Simulation summary

crystal; system; theory; remark; quadrupole coupling C_Q of ¹⁷O [MHz]
amorphous InGaZnO4 cooled from the melt at 3 K/ps; "O atom (bonded to 1 In, 1 Ga and 2 Zn; 2.74 Å from the defect) at interstitial H (charge -1; as H on metal; nearest metals Ga at 1.6 Å, In at 2.1 Å, Zn at 2.6 Å, Zn at 3.2 Å and Zn at 3.3 Å)"; HSE06 on r²SCAN geometries; "such values missed their lab check; a learned potential made the glass; usually not the lowest form at this charge; includes a lasting rearrangement of the glass"; -2.10